Simulation summary

1. strontium orthosilicate(010) in Fddd, no. 70, d_slab = 5.1 Å: PBEsol calculated lowest direct band-gap energy E_dir 2.876 eV